[DFT (r2SCAN)] CdHfO3 (cadmium hafnate) (R-3): volume = 13 A^3/atom
[HISS] Rb2Ag2SeTe (P-6m2): volume = 32 A^3/atom